Simulation summary

AsFCl2 (No. 8), at 4.5 GPa
functional: rVV10
remark: without LO-TO splitting
top optical phonon: 448 cm⁻¹

In2SeS (No. 10)
functional: DFT (PBEsol)
remark: doubtful: it relaxed to a cell whose proportions differ from the given one's by over 8%
energy of formation: -0.5 eV per atom

SrLaCu2P2 (No. 164)
functional: rSCAN
energy of formation: -1.0 eV per atom

GaAl2As3 (C2221)
functional: PET-OMAD-S (machine-learned potential)
elastic Debye temperature: 344.2 K

KInS (No. 11), +3% (001) biaxial strain, out-of-plane dimension fixed
functional: r2SCAN meta-GGA
energy relative to the unstrained cell: 5.441 meV/atom
mean in-plane stress, positive in tension: 0.901 GPa

Rb2AlF6 (No. 164)
functional: SevenNet-l3i5 (machine-learned potential)
energy of formation: -2.9 eV per atom

TiNi3 (No. 221), constrained to the TiIr3 lattice
functional: TM
net moment: 0.0 μB per atom

Tl2PdClBr3 (No. 38)
functional: r2SCAN meta-GGA
hole mass (harmonic mean over directions): 0.551 m_e

K2Li2TiS4 (No. 21)
functional: DFT (PBEsol)
remark: doubtful
mean electron mass: 1.59 electron masses

Sn3Ge3Si2 (P3m1)
functional: r2SCAN meta-GGA
energy of formation: 0.1 eV per atom

Ag2SbS3 (No. 44)
functional: DFT (PBEsol)
remark: without LO-TO splitting
top optical phonon: 322 cm⁻¹

BeTe (F-43m)
functional: r2SCAN meta-GGA
mean electronic relative permittivity: 6.882
long-wavelength refractive index (mean over directions): 2.623
birefringence (extraordinary less ordinary index): 0.000
experiment: electronic permittivity = 7 (zinc blende, 298 K, infrared reflection), refractive index = 2.65 (at 589 nm)

yttrium oxide bromide (No. 129)
functional: DFT-LDA
theoretical band gap: 4.2 eV

lutetium orthotantalate (No. 12)
functional: SOGGA11
remark: doubtful: it includes the strain energy of another functional's geometry
energy of formation: -2.9 eV per atom

Tl2Ga2STe3 (No. 156)
functional: DFT-LDA
shear modulus (Hill average): 14.72 GPa
Young's modulus (Hill average): 37.82 GPa
elastic constant C11: 64.42 GPa
elastic constant C12: 20.90 GPa
elastic constant C13: 14.16 GPa
elastic constant C33: 43.16 GPa

MoNbCN (No. 11), constrained to the TiNbCN lattice
functional: r2SCAN meta-GGA
mean distance to the nearest neighbour: 2.132 Å
mean distance from the Mo site to its 6 nearest neighbours: 2.188 Å